DFT results

GGA-PBEsol predicts that Ge1 Si3 (P3m1) has a shear modulus (Hill average) of 58.63 GPa, a Young's modulus (Hill average) of 143.8 GPa, an elastic constant C11 of 175.8 GPa, an elastic constant C12 of 50.55 GPa and an elastic constant C13 of 33.42 GPa.
DFT-LDA gives rock-salt potassium fluoride a bulk modulus of 44 GPa. Measurements on it find a bulk modulus of 30.5 GPa.
GGA-PBEsol predicts that As2 Ca6 I3 P1 (C2/m) has a static dielectric constant of 12.6.
DFT-LDA predicts that L12 TaCo3 (Pm-3m) (+2% uniaxial strain along [001]) has a density of states within about 0.2 eV of the Fermi level of 1.041 states/eV per atom and a mean Fermi velocity of 2.523 10⁵ m/s.